Computed values

r²SCAN+rVV10 predicts that Te_In (q = 0) (site 4 of 4) in ordered In0.5Ga0.5Se0.875Te0.125 in P1, no. 1 (32-atom cell) has a net magnetic moment of the simulation cell (spin only) of 1 μB and a largest atomic spin magnetic moment of 0.334 μB.
DFT-HSE06 gives BiLaO4 (001) in C2/c, no. 15 (8.3 Å film) an EA of 4.4 eV.
DFT-HSE06 gives Hg6TeSSe4 in Cm, no. 8 an enthalpy of mixing ΔH_mix from the Cmc21 end members Hg3SSe2 and Hg3TeSe2 of 4.911 meV atom⁻¹.
DFT-PBEsol gives TiSi (100) in Cmmm, no. 65 (5.4 Å film) a surface energy per unit area of 1.8 J/m².